First-principles data

We ran DFT-PBEsol on the band of the O-H stretch of weakly hydrogen-bonded OH bonded to Si (the 2nd highest in wavenumber of 3 such; one mode per cell) at the reacting site after the step Zr-O-H* + HfCl4 → Zr-O-HfCl3* + HCl (earlier: ZrCl4 binds at O-H and loses Cl as HCl, then H2O replaces the grafted group's Cl with OH, releasing HCl (three times)) on hydroxylated (101) face of α-cristobalite SiO2 with 4.9 OH nm⁻² present as single silanols (slab model with a cell area of 1.6 nm²) (remark: the product may have lower forms) and found that its average length of the stretching bonds is 0.981 angstrom.